Computed values

scalar-relativistic PBE0 run on isolated system of one neutral lithium atom and one neutral krypton atom, lowest state identified, atoms colliding head-on, vs. initial relative kinetic energy (remark: not checked against measurements) finished: minimum internuclear distance at a collision energy of 1 eV = 1.955 Å, minimum internuclear distance at a collision energy of 3 eV = 1.659 Å, minimum internuclear distance at a collision energy of 10 eV = 1.341 Å, minimum internuclear distance at a collision energy of 30 eV = 1.037 Å, minimum internuclear distance at a collision energy of 100 eV = 0.709 Å, minimum internuclear distance at a collision energy of 300 eV = 0.4882 Å
scalar-relativistic Hartree-Fock run on an isolated pair of neutral Mg and Zn atoms, lowest electronic state found, head-on collision, by centre-of-mass energy (remark: not checked against measurements) finished: minimum internuclear distance at a collision energy of 1 eV = 2.445 Å, minimum internuclear distance at a collision energy of 3 eV = 2.007 Å, minimum internuclear distance at a collision energy of 10 eV = 1.515 Å, minimum internuclear distance at a collision energy of 30 eV = 1.167 Å, minimum internuclear distance at a collision energy of 100 eV = 0.887 Å, minimum internuclear distance at a collision energy of 300 eV = 0.667 Å